Computed values

Crystal & Symmetry & System & Theory & Remark & Result \\
\hline
missing oxygen atom in amorphous In-Ga-Zn oxide with In, Ga and Zn in the atomic ratio 1:3:2 & - & structure 6, 168 atoms per cell & DD-PBE0 & a learned potential made the glass; not checked against measurements & long-range migration barrier from the lowest-energy site, charge state +2 1.73 eV \\
SrAuCd & #62 & structure optimized with r2SCAN, axes chosen so that c > a > b & HSE06 + Boltzmann transport with a constant relaxation time & the same calculation in r2SCAN missed its lab check on Hall coefficients for a constant mean free path & ordinary Hall effect (OHE) coefficient in a weak a-axis magnetic field at 295 K (negative for electrons) 5.00 ×10⁻¹⁰ m³/C; low-field Hall coefficient R$_{0}$ for H ∥ b at T = 295 K -2.92 ×10⁻¹⁰ m³/C; low-field ordinary Hall coefficient R$_{H}$ at 295 K for B ∥ c 0.545 ×10⁻¹⁰ m³/C; ordinary ⟨R$_{H}$⟩ (295 K, B → 0, orientation average) 0.875 ×10⁻¹⁰ m³/C \\
adsorbate-free W (110) facet & - & N atom (in C8H23N4Ti; bonded to 2 C and Ti) of reacted Ti(NMe2)4 (split into C8H23N4Ti (on W) and H (on W)), coverage = 0.88/nm2 & PBEsol ΔSCF on r2SCAN+rVV10 geometries & not checked against measurements; other products may be lower; the hole is probably overscreened in this small cell; a charge-transfer final state, so the main line may lie higher & ΔE$_{B}$(N 1s) vs. gas-phase Ti[N(CH3)2]4 (N bonded to 2 C and Ti) after adding Φ of the adsorbate-free surface to the Fermi-referenced E$_{B}$ 0.28 eV \\
interstitial O in amorphous In-Zn-O with an In/Zn atomic ratio of 1/1 & - & at a site where it rests at charge 0 as a peroxide ion, with O bonded to Zn at 1.97 Å, In at 2.33 Å, In at 2.40 Å, and O bonded to In at 2.17 Å, Zn at 2.35 Å, In at 2.38 Å & HSE06 hybrid DFT & a learned potential made the glass; not checked against measurements, and a related check on crystals missed; the RPA puts such levels lower in energy; one site in one model & E$_{CBM}$ - E(0/−2) 0.45 eV \\